formula, symmetry, case, method, remark, mean outward shift of the defect site's first shell of neighbours [Å], largest shift of a host atom [Å]
Pt5Se8Te2, No. 164, "neutral selenium vacancy defect (VSe) (site 4 of 4), calculated in a cell of 45 atoms", r2SCAN+D3(BJ), -, 0.000, 0.145
double perovskite Sr2CeIrO6, -, "neutral strontium antisite on the iridium site (SrIr), calculated in a cell of 40 atoms", GGA-PBEsol, -, 0.321, 0.502
HfNbZn2, No. 123, "neutral zinc vacancy defect (VZn), calculated in a cell of 32 atoms", r²SCAN, -, -0.013, 0.099
Hf3S5Te, No. 157, "neutral sulfur antisite on the tellurium site (STe), calculated in a cell of 54 atoms", r2SCAN+D3(BJ), -, -0.070, 0.070
Sc3Rh2PdGa3, No. 157, "neutral gallium antisite on the rhodium site (GaRh), calculated in a cell of 27 atoms", r²SCAN, -, 0.062, 0.129
Hf2ZrCr2N5, R-3m, "neutral Hf-on-Cr antisite, 40-atom cell", r²SCAN, -, 0.055, 0.086
CaZnIn, No. 157, "neutral indium vacancy defect (VIn) (next to 6 Ca and 3 Zn), calculated in a cell of 27 atoms", r²SCAN, -, -0.029, 0.269
CaLaCuTe3, No. 63, "neutral calcium vacancy defect (VCa), calculated in a cell of 36 atoms", r²SCAN, -, 0.026, 0.088
TaTi3Si2Ge2, No. 25, "neutral silicon vacancy defect (VSi) (site 2 of 2), calculated in a cell of 32 atoms", r²SCAN, -, -0.054, 0.208
Ca2Pd3Ga, No. 166, "neutral palladium vacancy defect (VPd), calculated in a cell of 24 atoms", r²SCAN, -, -0.001, 0.087
Sc5ZrP6, C2/m, "neutral P vacancy (site 2 of 2), 36-atom cell", r²SCAN, -, 0.081, 0.105
CaMgTaN3, P21/m, "neutral N vacancy (next to 3 Ca and 3 Ta), 24-atom cell", r²SCAN, -, 0.038, 0.083
Zr10Ga3Bi3, No. 189, "neutral zirconium vacancy defect (VZr) (next to 2 Bi, 3 Ga and 10 Zr), calculated in a cell of 32 atoms", r²SCAN, -, 0.009, 0.145
HfAuIn, No. 139, "neutral indium vacancy defect (VIn), calculated in a cell of 30 atoms", r²SCAN, -, -0.105, 0.522
ScBiFe2O6, No. 38, "neutral oxygen vacancy defect (VO) (next to 2 Fe and 1 Sc), calculated in a cell of 30 atoms", HSE06, not the ground state, 0.116, 0.307
Cd5ZnS3Se3, No. 6, "neutral cadmium vacancy defect (VCd) (site 1 of 5), calculated in a cell of 24 atoms", r²SCAN, -, -0.137, 0.236